Computed values

Ni5CaSi2 (103) surface [Immm], Si-terminated, with 2 Ni beneath; r²SCAN; vacuum work function: 4.21 eV